1. θ-Al2O3 (C2/m), Si on Al's site next to Si on Al's site, charge -1, spin 1/2, on the Al site with 4 O at a mean 1.77 Å and the Al site with 6 O at a mean 1.93 Å, about Cs symmetry, nucleus: O with 1 Si at 1.70 Å and 2 Al at 1.82 to 1.88 Å, 1.7 Å from the atom with the most spin, mean of 2 alike: hybrid DFT (HSE06) (remark: this charge is never the stable one) smallest-magnitude principal value of the ¹⁷O hyperfine tensor -84.5 MHz, ¹⁷O A-tensor eigenvalue of intermediate magnitude -85.5 MHz, principal component of A(¹⁷O) with the largest absolute value -120 MHz, core spin-polarisation contribution to A_iso(¹⁷O) 7.62 MHz